PBE0-D3(BJ)/SMD//B3LYP-D4 run on Ge-Ge bond cleavage by F⁻ in the germanium cluster model GeH2(GeH3)-GeH3 in water, explicit solvation by 6 extra waters, 1 molar etchant, direct channel, not via an adduct (remark: this method missed its lab check; no saddle was found, so a constrained structure stands in for it; in ωB97M-V/SMD it lies below a neighboring minimum, so is no barrier from that side) finished: Gibbs energy of the first transition state relative to the separated reactants (Ge-F forms and Ge-Ge breaks, 25 °C) = 135.1 kJ/mol
ωB97M-V/C-PCM//B3LYP-D4 run on Ga–P oxidation by H2O2(aq) in GaP modeled as the GaCl2(H2O)-PH2 cluster, 1 M etchant, +3 explicit H2O, multi-step oxidation (remark: this method missed its lab check; includes the metal's uptake of water; the metal may hold too few waters) finished: Gibbs energy of the first transition state relative to the separated reactants (H transfer, 25 °C) = 60.0 kJ/mol, Gibbs energy of the first intermediate relative to the separated reactants (with the bond whole and no new group other than water on the metal, 25 °C) = 9.1 kJ/mol, Gibbs energy of the second transition state relative to the separated reactants (Ga-O forms and 3 H transfers, 25 °C) = 67.1 kJ/mol, Gibbs energy of the second intermediate relative to the separated reactants (with the bond whole and a new group other than water on the metal, 25 °C) = 6.4 kJ/mol
ωB97M-V/SMD//B3LYP-D4 run on wet-etch step in which aqueous H2O2 breaks the Y-O bond of the Y2O3 cluster model YCl2(H2O)-OY(OH)2(H2O) while keeping its own O-O bond, 1 M etchant, 3 more waters treated explicitly, bond from the metal to the incoming group forms first (remark: this method missed its lab check; includes the metal's uptake of water; the metal may hold too few waters; forms with a further bridge, which can be much lower, were left out) finished: Gibbs energy of the first transition state relative to the separated reactants (Y-O forms, 25 °C) = -85.2 kJ/mol, Gibbs energy of the second intermediate relative to the separated reactants (with the bond whole and a new group other than water on the metal, 25 °C) = -126.0 kJ/mol, Gibbs energy of the third transition state relative to the separated reactants (Y-O breaks and H transfer, 25 °C) = -76.3 kJ/mol, Gibbs energy of the product complex relative to the separated reactants (25 °C) = -88.7 kJ/mol
PBE0-D3(BJ)/SMD//B3LYP-D4 run on aqueous cleavage of the Zn-O bond of Zn(OH)(H2O)2-OZn(OH)(H2O)2 (a cluster model of an oxide of In, Ga, Zn or Sn, such as IGZO or ITO) by HO2⁻ (keeping its O-O bond), 1 M etchant, 3 more waters treated explicitly, bond from the metal to the incoming group forms first (remark: this method missed its lab check; in ωB97M-V/SMD it lies below a neighboring minimum, so is no barrier from that side; includes the metal's uptake of water; the metal may hold too few waters; forms with a further bridge, which can be much lower, were left out) finished: Gibbs energy of the first transition state relative to the separated reactants (Zn-O forms and H transfer, 25 °C) = -30.7 kJ/mol
r2SCAN-D4/SMD//B3LYP-D4 run on the aqueous cleavage of the Nb-O bond of NbO(OH)2-ONbO(OH)2 (a cluster model of Nb2O5) by HF2⁻, 3 further explicit waters, etchant at 1 mol/L, a path on which the metal first binds the new group (remark: this method missed its lab check; in ωB97M-V/SMD it lies below a neighboring minimum, so is no barrier from that side; includes the metal's uptake of water; the metal may hold too few waters; forms with a further bridge, which can be much lower, were left out) finished: Gibbs energy of the first transition state relative to the separated reactants (Nb-F forms and H transfer, 25 °C) = -34.3 kJ/mol
ωB97M-V/C-PCM//B3LYP-D4 run on reaction of SiH2F-SiH3 (a silicon cluster model) with H3O⁺ in water that hydrolyzes the Si–Si bond, explicit solvation by 3 further H2O, 1 mol dm⁻³ etchant, by an associative mechanism (remark: this method missed its lab check; no saddle was found, so a constrained structure stands in for it; probably too high, as the hydronium must stay beside the bond) finished: Gibbs energy of the first transition state relative to the separated reactants (Si-O forms, 25 °C) = 67.5 kJ/mol
LC-ωPBE-D3(BJ)/SMD//B3LYP-D4 run on aqueous H2O2 with NH3 oxidizing the Ge-Ge bond of the germanium model cluster Ge(GeH3)2(OH)-GeH3, multi-step oxidation pathway, 3 extra explicit waters, 1 mol L⁻¹ pre-associated etchant (remark: this method missed its lab check; in ωB97M-V/SMD it lies below a neighboring minimum, so is no barrier from that side) finished: Gibbs energy of the first transition state relative to the separated reactants (Ge-O forms and H transfer, 25 °C) = 32.8 kJ/mol
r2SCAN-D4/SMD//B3LYP-D4 run on the aqueous cleavage of the Si-O bond of Si(OSiH3)2(O⁻)-OSiH3 (a cluster model of SiO2 in an alkali) by acid hydrolysis with H3O⁺, 3 further explicit waters, etchant at 1 mol/L, associative path (remark: this method missed its lab check; in ωB97M-V/SMD it lies below a neighboring minimum, so is no barrier from that side) finished: Gibbs energy of the first transition state relative to the separated reactants (Si-O forms, 25 °C) = -11.9 kJ/mol, Gibbs energy of the second transition state relative to the separated reactants (H transfer, 25 °C) = -0.4 kJ/mol, Gibbs energy of the third transition state relative to the separated reactants (H transfer, 25 °C) = -0.9 kJ/mol
LC-ωPBE-D3(BJ)/SMD//B3LYP-D4 run on Ge–Si oxidation by H2SO5(aq) in SiGe modeled as the GeH2(OH)-SiH3 cluster, multi-step oxidation pathway, 3 extra explicit waters, 1 mol L⁻¹ pre-associated etchant (remark: this method missed its lab check; in ωB97M-V/SMD it lies below a neighboring minimum, so is no barrier from that side) finished: Gibbs energy of the first transition state relative to the separated reactants (Si-O forms and 2 H transfers, 25 °C) = 71.2 kJ/mol
ωB97M-V/C-PCM//B3LYP-D4 run on attack of the F⁻ ion on Si(SiH3)3–Br (a cluster mimicking halogen-etched silicon) with Si–Br bond cleavage under aqueous conditions, explicit solvation by 6 further H2O, 1 mol dm⁻³ etchant, by an associative mechanism (remark: this method missed its lab check; no saddle was found, so a constrained structure stands in for it) finished: Gibbs energy of the first transition state relative to the separated reactants (Si-F forms, 25 °C) = 32.2 kJ/mol, Gibbs energy of the second transition state relative to the separated reactants (Si-Br breaks, 25 °C) = -42.1 kJ/mol
PBE0-D3(BJ)/SMD//B3LYP-D4 run on Mo–O bond cleavage in MoO2(OH)-OMoO2OH (a cluster model of MoO3) by H3PO4 in aqueous solution, 1 further explicit water, [etchant] = 1 M, path with the metal binding the incoming group first (remark: this method missed its lab check; includes the metal's uptake of water; the metal may hold too few waters; forms with a further bridge, which can be much lower, were left out) finished: Gibbs energy of the first transition state relative to the separated reactants (Mo-O forms, 25 °C) = -1.9 kJ/mol, Gibbs energy of the intermediate relative to the separated reactants (with the bond whole and a new group other than water on the metal, 25 °C) = -7.5 kJ/mol, Gibbs energy of the second transition state relative to the separated reactants (Mo-O breaks and H transfer, 25 °C) = 12.7 kJ/mol, Gibbs energy of the product complex relative to the separated reactants (25 °C) = 13.5 kJ/mol
PBE0-D3(BJ)/SMD//B3LYP-D4 run on In–O bond cleavage in In(OH)2(H2O)-OIn(OH)2(H2O) (a cluster model of In2O3) by HF in aqueous solution, 1 M etchant, 3 more waters treated explicitly, bond from the metal to the incoming group forms first (remark: this method missed its lab check; includes the metal's uptake of water; the metal may hold too few waters; forms with a further bridge, which can be much lower, were left out) finished: Gibbs energy of the first transition state relative to the separated reactants (In-F forms, 25 °C) = -20.4 kJ/mol, Gibbs energy of the second transition state relative to the separated reactants (In-O breaks, 25 °C) = -40.0 kJ/mol